Calculated properties

formula	system	method	mean bond length d_Si–O over 3 bonds of the defect Si that forms the shortest single Si–O contact [Å]	mean Si–O distance over 3 neighbors of the defect Si with the longer nearest-O distance [Å]
theta-Al₂O₃	silicon–silicon complex (Si_Al–Si_Al), defect charge -2, Cs point symmetry	HSE06 at r2SCAN's lattice	1.658	1.749